PBEsol+DMFT run on Fe₃Pt (P6₃/mmc, hexagonal), (0001) surface, 10.6 Å thick finished: largest paramagnetic-state d-shell local moment at long times = 2.528 μ_B, largest instantaneous d-shell moment m_inst = 2.779 μ_B